DFT results

Task: estimate the r2SCAN meta-GGA result for Al4InN7Sc2 [R3m, No. 160].
Answer: enthalpy of formation -1.39 eV atom⁻¹

Q: What does PBE0@PBE give for a sheet of B2NSb (+2.25% biaxial strain in its plane)?
A: The calculated lowest direct bandgap is 1.655 eV.

Task: estimate the r2SCAN meta-GGA result for GeO4Si [I41md, No. 109] (+1.5% biaxial strain in the (001) plane).
Answer: wavenumber of the lowest-lying optical phonon at the Brillouin zone centre (negative if imaginary) 203.8 cm^-1, relative permittivity ε_r (electronic contribution, averaged over directions) 3.619, directionally averaged long-wavelength refractive index 1.902 and double refraction (n_e − n_o) 0.061

Q: What does PET-OMat-S (machine-learned potential) give for AlAsNSb [P3m1, No. 156] (remark: without LO-TO splitting)?
A: The highest-frequency Γ mode without LO–TO splitting is 623 cm^-1.